RhNiAl$_{2}$ in P4/mmm, No. 123 by r2SCAN meta-GGA => enthalpy of formation -0.91 eV/atom
ordered W$_{0.5}$Mo$_{0.5}$PF in P$\bar{6}$m2, No. 187 by PBE+D3(BJ) => DOS near E$_{F}$ (about ±0.2 eV) 0.971 states/eV per atom